First-principles data

Within r²SCAN+rVV10, the etch step (*O)3Si(OH) + HF(g) + NH3(g) → (*O)2SiF(OH) + *OH + NH3(g) (HF breaking the Si-O back bond, with NH3 as the proton's relay) on amorphous SiO2 with a free OH density of 1.4 nm⁻² (four-coordinate Si site, Si-O = 1.62/1.64/1.64/1.66 Å in the initial state, 1.66 Å bond dissociates, 1.45 nm² periodic cell) (remark: one patch of a glass that a learned potential made; one site of one small amorphous model; the saddle may be that of another motion; the surface is metastable, as it has a lower form) is found to have a zero-point vibrational energy (ZPVE) correction to the barrier height from the adsorbed state of -0.10 eV and a zero-point vibrational energy (ZPVE) contribution to the transition state energy relative to isolated reactants of 0.15 eV.